DFT results

TiN in Fm$\bar{3}$m, Be impurity, rich limits set by the pure elements or spontaneous vacancies, ignoring other compounds by optB86b-vdW on r2SCAN geometries (remark: the same calculation in r2SCAN missed its lab check) => Q (V_Ti mechanism, equilibrium, Ti-rich, from the most stable site) 5.47 eV, equilibrium E$_{a}$ for N-vacancy-assisted diffusion from the ground-state site, Ti-rich 2.64 eV, equilibrium E$_{a}$ for Ti-vacancy-assisted diffusion from the ground-state site, N-rich 2.96 eV, Q (V_N mechanism, equilibrium, N-rich, from the most stable site) 10.19 eV
TiSi$_{2}$ in Cmcm, Sc impurity, rich limits set by the pure elements or spontaneous vacancies, ignoring other compounds by r²SCAN (remark: this method missed its lab check; this route is in doubt) => Q (V_Ti mechanism, equilibrium, Ti-rich, from the most stable site) 7.96 eV, equilibrium E$_{a}$ for Ti-vacancy-assisted diffusion from the ground-state site, Si-rich 6.51 eV
RuTi in Pm$\bar{3}$m, Zn impurity, rich limits set by the pure elements or spontaneous vacancies, ignoring other compounds by RPBE on r2SCAN geometries (remark: the same calculation in r2SCAN missed its lab check; may not be converged with the cell's size; this route is in doubt) => equilibrium E$_{a}$ for Ti-vacancy-assisted diffusion from the ground-state site, Ru-rich 4.65 eV, Q (V_Ti mechanism, equilibrium, Ti-rich, from the most stable site) 7.12 eV
Ti$_{5}$Si$_{3}$ in P6$_{3}$/mcm, Ge impurity, rich limits set by the pure elements or spontaneous vacancies, ignoring other compounds by PBEsol on r2SCAN geometries (remark: the same calculation in r2SCAN missed its lab check; this route is in doubt) => Q (V_Ti mechanism, equilibrium, Ti-rich, from the most stable site) 9.13 eV, equilibrium E$_{a}$ for Ti-vacancy-assisted diffusion from the ground-state site, Si-rich 4.74 eV
TiB$_{2}$ in P6/mmm, In impurity, rich limits set by the pure elements or spontaneous vacancies, ignoring other compounds by optB86b-vdW on r2SCAN geometries (remark: the same calculation in r2SCAN missed its lab check; may not be converged with the cell's size; this route is in doubt) => Q (V_Ti mechanism, equilibrium, Ti-rich, from the most stable site) 10.63 eV, equilibrium E$_{a}$ for Ti-vacancy-assisted diffusion from the ground-state site, B-rich 7.34 eV
TiC in Fm-3m, dissolved Li, rich limits set by the pure elements or spontaneous vacancies, ignoring other compounds by RPBE on r2SCAN geometries (remark: the same calculation in r2SCAN missed its lab check; this route is in doubt) => Q (V_Ti mechanism, equilibrium, Ti-rich, from the most stable site) 7.68 eV, equilibrium E$_{a}$ for Ti-vacancy-assisted diffusion from the ground-state site, C-rich 6.89 eV
Ti$_{2}$N in P4$_{2}$/mnm, La impurity, rich limits set by the pure elements or spontaneous vacancies, ignoring other compounds by PBEsol on r2SCAN geometries (remark: the same calculation in r2SCAN missed its lab check; this route is in doubt) => Q (V_Ti mechanism, equilibrium, Ti-rich, from the most stable site) 5.72 eV, equilibrium E$_{a}$ for Ti-vacancy-assisted diffusion from the ground-state site, N-rich 3.51 eV